DFT results

compound & case & theory & remark & result \\
\hline
the aqueous equilibrium [GaCl(H2O)5]²⁺ + Cl⁻ ⇌ [GaCl2(H2O)4]⁺ + H2O & - & r2SCAN-D4/SMD//B3LYP-D4 with 12 explicit outer waters & the same calculation in ωB97M-V/SMD missed its lab check; the method's mean absolute error on like measurements is 1.9 log units & decadic logarithm of the complexation constant at 25 °C -0.6 \\
the aqueous equilibrium [CoCl(H2O)5]⁺ + Cl⁻ ⇌ [CoCl2(H2O)4] + H2O & - & ωB97M-V/SMD//B3LYP-D4 with 12 explicit outer waters & this method missed its lab check; the method's mean absolute error on like measurements is 1.8 log units & decadic logarithm of the complexation constant at 25 °C -1.4; standard reaction Gibbs energy at 25 °C 8.2 kJ/mol \\
binding of C$_{4}$H$_{4}$O$_{6}$²⁻ to [Fe(H$_{2}$O)$_{6}$]³⁺ in water to give [Fe(C$_{4}$H$_{4}$O$_{6}$)(H$_{2}$O)$_{4}$]⁺ and 2 H$_{2}$O & ligand, in any protonation state: L-tartrate & ωB97M-V/C-PCM//B3LYP-D4 with no outer waters & the same calculation in ωB97M-V/SMD missed its lab check & decadic logarithm of the complexation constant at 25 °C 37.2 \\
complex formation equilibrium C$_{2}$H$_{3}$N$_{3}$ + [Zn(H$_{2}$O)$_{6}$]²⁺ ⇌ [Zn(C$_{2}$H$_{3}$N$_{3}$)(H$_{2}$O)$_{5}$]²⁺ + H$_{2}$O in aqueous medium & ligand, in any protonation state: 1,2,4-triazole & r2SCAN-D4/SMD//B3LYP-D4 with 12 explicit outer waters & the same calculation in ωB97M-V/SMD missed its lab check; the method's mean absolute error on like measurements is 1.9 log units & decadic logarithm of the complexation constant at 25 °C 3.0 \\
aqueous equilibrium [Zn(SO4)(H2O)5] + SO4²⁻ ⇌ [Zn(SO4)2(H2O)4]²⁻ + H2O & ligand, in any protonation state: sulfate & ωB97M-V/SMD//B3LYP-D4 with no outer waters & this method missed its lab check; the method's mean absolute error on like measurements is 8.1 log units & decadic logarithm of the complexation constant at 25 °C 7.0; standard reaction Gibbs energy at 25 °C -40.2 kJ/mol \\
the aqueous equilibrium [InCl2(H2O)4]⁺ + Cl⁻ ⇌ [InCl3(H2O)3] + H2O & - & ωB97M-V/SMD//B3LYP-D4 with no outer waters & this method missed its lab check; the method's mean absolute error on like measurements is 8.1 log units & decadic logarithm of the complexation constant at 25 °C 9.3; standard reaction Gibbs energy at 25 °C -53.1 kJ/mol \\
the aqueous equilibrium [V(H2O)6]³⁺ + NH3 ⇌ [V(NH3)(H2O)5]³⁺ + H2O & - & r2SCAN-D4/SMD//B3LYP-D4 with 12 explicit outer waters & the same calculation in ωB97M-V/SMD missed its lab check; the method's mean absolute error on like measurements is 1.9 log units & decadic logarithm of the complexation constant at 25 °C 2.3 \\
conversion of aqueous [Ba(H$_{2}$O)$_{9}$]²⁺ to [Ba(H$_{3}$SiO$_{4}$)(H$_{2}$O)$_{7}$]⁺ with uptake of one H$_{3}$SiO$_{4}$⁻ and loss of 2 H$_{2}$O & ligand, in any protonation state: silicate & LC-ωPBE-D3(BJ)/SMD//B3LYP-D4 with no outer waters & the same calculation in ωB97M-V/SMD missed its lab check; the method's mean absolute error on like measurements is 8.8 log units & decadic logarithm of the complexation constant at 25 °C 5.0 \\
the aqueous equilibrium [Al(H2O)6]³⁺ + SO4²⁻ ⇌ [Al(SO4)(H2O)5]⁺ + H2O & ligand, in any protonation state: sulfate & r2SCAN-D4/SMD//B3LYP-D4 with no outer waters & the same calculation in ωB97M-V/SMD missed its lab check; the method's mean absolute error on like measurements is 8.8 log units & decadic logarithm of the complexation constant at 25 °C 18.6 \\
the aqueous equilibrium [Ru(HO2)(H2O)5]²⁺ + HO2⁻ ⇌ [Ru(HO2)2(H2O)4]⁺ + H2O & ligand, in any protonation state: peroxide & PBE0-D3(BJ)/SMD//B3LYP-D4 with 12 explicit outer waters & the same calculation in ωB97M-V/SMD missed its lab check; the method's mean absolute error on like measurements is 2.2 log units & decadic logarithm of the complexation constant at 25 °C 11.6 \\
complex formation equilibrium NH$_{3}$ + [Fe(H$_{2}$O)$_{6}$]²⁺ ⇌ [Fe(NH$_{3}$)(H$_{2}$O)$_{5}$]²⁺ + H$_{2}$O in aqueous medium & - & ωB97M-V/C-PCM//B3LYP-D4 with no outer waters & the same calculation in ωB97M-V/SMD missed its lab check & decadic logarithm of the complexation constant at 25 °C 4.9 \\
the aqueous equilibrium [Pd(H2O)4]²⁺ + C2H7NO ⇌ [Pd(C2H7NO)(H2O)2]²⁺ + 2 H2O & ligand, in any protonation state: ethanolamine & DLPNO-CCSD(T)/CBS//B3LYP-D4 plus ωB97M-V/SMD solvation with no outer waters & the same calculation in ωB97M-V/SMD missed its lab check; the method's mean absolute error on like measurements is 9.5 log units & decadic logarithm of the complexation constant at 25 °C 19.2 \\
the aqueous equilibrium [Ni(H2O)6]²⁺ + CH5N ⇌ [Ni(CH5N)(H2O)5]²⁺ + H2O & ligand, in any protonation state: methylamine & ωB97M-V/SMD//B3LYP-D4 with no outer waters & this method missed its lab check; the method's mean absolute error on like measurements is 8.1 log units & decadic logarithm of the complexation constant at 25 °C 4.9; standard reaction Gibbs energy at 25 °C -28.2 kJ/mol \\
stepwise complex formation [IrCl₄(H₂O)₂]⁻ + Cl⁻ ⇌ [IrCl₅(H₂O)]²⁻ + H₂O in water & - & ωB97M-V/SMD//B3LYP-D4 with 12 explicit outer waters & this method missed its lab check; the method's mean absolute error on like measurements is 1.8 log units & decadic logarithm of the complexation constant at 25 °C -2.0; standard reaction Gibbs energy at 25 °C 11.3 kJ/mol \\
ligand substitution [Ga(CH$_{3}$N$_{5}$)(OH)(H$_{2}$O)$_{4}$]²⁺ + CH$_{2}$N$_{5}$⁻ ⇄ [Ga(CH$_{3}$N$_{5}$)$_{2}$(OH)$_{2}$(H$_{2}$O)$_{2}$]⁺ + H$_{2}$O in aqueous medium & ligand, in any protonation state: 5-aminotetrazolate & PBE0-D3(BJ)/SMD//B3LYP-D4 with no outer waters & the same calculation in ωB97M-V/SMD missed its lab check; the method's mean absolute error on like measurements is 8.8 log units & decadic logarithm of the complexation constant at 25 °C 10.2 \\
[Ga(H$_{2}$O)$_{6}$]^3+ + H$_{3}$SiO$_{4}$^- <=> [Ga(H$_{3}$SiO$_{4}$)(H$_{2}$O)$_{5}$]^2+ + H$_{2}$O (aqueous) & ligand, in any protonation state: silicate & DLPNO-CCSD(T)/CBS//B3LYP-D4 plus ωB97M-V/SMD solvation with no outer waters & the same calculation in ωB97M-V/SMD missed its lab check; the method's mean absolute error on like measurements is 9.5 log units & decadic logarithm of the complexation constant at 25 °C 20.5 \\
the aqueous equilibrium [Ru(H2O)6]²⁺ + NO3⁻ ⇌ [Ru(NO3)(H2O)5]⁺ + H2O & ligand, in any protonation state: nitrate & r2SCAN-D4/SMD//B3LYP-D4 with no outer waters & the same calculation in ωB97M-V/SMD missed its lab check; the method's mean absolute error on like measurements is 8.8 log units & decadic logarithm of the complexation constant at 25 °C 7.2 \\
[Ga(H$_{2}$O)$_{6}$]³⁺(aq) + C$_{2}$H$_{6}$O$_{2}$(aq) ⇌ [Ga(C$_{2}$H$_{6}$O$_{2}$)(H$_{2}$O)$_{4}$]³⁺(aq) + 2 H$_{2}$O & ligand, in any protonation state: ethylene glycol & PBE0-D3(BJ)/SMD//B3LYP-D4 with 12 explicit outer waters & the same calculation in ωB97M-V/SMD missed its lab check; the method's mean absolute error on like measurements is 2.2 log units & decadic logarithm of the complexation constant at 25 °C 0.3 \\
[In(H$_{2}$O)$_{6}$]^3+ + C$_{3}$H$_{3}$N$_{2}$^- <=> [In(C$_{3}$H$_{4}$N$_{2}$)(OH)(H$_{2}$O)$_{4}$]^2+ + H$_{2}$O (aqueous) & ligand, in any protonation state: imidazole & DLPNO-CCSD(T)/CBS//B3LYP-D4 plus ωB97M-V/SMD solvation with no outer waters & the same calculation in ωB97M-V/SMD missed its lab check; the method's mean absolute error on like measurements is 9.5 log units & decadic logarithm of the complexation constant at 25 °C 24.5 \\
the aqueous equilibrium [CrCl5(H2O)]²⁻ + Cl⁻ ⇌ [CrCl6]³⁻ + H2O & - & PBE0-D3(BJ)/SMD//B3LYP-D4 with 12 explicit outer waters & the same calculation in ωB97M-V/SMD missed its lab check; the method's mean absolute error on like measurements is 2.2 log units & decadic logarithm of the complexation constant at 25 °C -6.5 \\
aqueous equilibrium [HfF6]²⁻ + F⁻ ⇌ [HfF7]³⁻ & - & ωB97M-V/C-PCM//B3LYP-D4 with no outer waters & the same calculation in ωB97M-V/SMD missed its lab check & decadic logarithm of the complexation constant at 25 °C -4.2 \\
conversion of aqueous [Sn(H$_{2}$O)$_{5}$]²⁺ to [Sn(CH$_{3}$N$_{5}$)(OH)(H$_{2}$O)$_{2}$]⁺ with uptake of one CH$_{2}$N$_{5}$⁻ and loss of 2 H$_{2}$O & ligand, in any protonation state: 5-aminotetrazolate & ωB97M-V/C-PCM//B3LYP-D4 with no outer waters & the same calculation in ωB97M-V/SMD missed its lab check & decadic logarithm of the complexation constant at 25 °C 16.3 \\
reaction [Sc(H$_{2}$O)$_{7}$]³⁺ + C$_{2}$H$_{4}$NO$_{2}$⁻ ⇌ [Sc(C$_{2}$H$_{5}$NO$_{2}$)(OH)(H$_{2}$O)$_{4}$]²⁺ + 2 H$_{2}$O in aqueous solution & ligand, in any protonation state: glycinate & ωB97M-V/C-PCM//B3LYP-D4 with no outer waters & the same calculation in ωB97M-V/SMD missed its lab check & decadic logarithm of the complexation constant at 25 °C 29.0 \\
conversion of aqueous [Ca(H$_{2}$O)$_{9}$]²⁺ to [Ca(C$_{2}$H$_{3}$O$_{2}$)(H$_{2}$O)$_{6}$]⁺ with uptake of one C$_{2}$H$_{3}$O$_{2}$⁻ and loss of 3 H$_{2}$O & ligand, in any protonation state: acetate & ωB97M-V/C-PCM//B3LYP-D4 with no outer waters & the same calculation in ωB97M-V/SMD missed its lab check & decadic logarithm of the complexation constant at 25 °C 9.6 \\